DFT results

Compound  System  Method  Remark  Ga-O bond length (min) [Å]  Ga-O bond length (max) [Å]  Surface–adsorbate Ga–N bond length [Å]
amorphous InGaZnO4 with 6.9 OH groups/nm²  surface Ga atom (bonded to 4 O, and to N of the adsorbate; 1.0 Å below the adsorbate-free surface's top heavy atom) beside the adsorbed product of the step O-Hf(NMe2)3* + H2O → O-Hf(NMe2)2(OH)* + HNMe2 (earlier: Hf(NMe2)4 binds at O-H and loses NMe2 as HNMe2), coverage 0.86 × 10¹⁴ cm⁻²  r2SCAN+rVV10  one small patch, and a learned potential made the glass; the surface is metastable, as it has a lower form; the product may have lower forms  1.86  2.02  1.98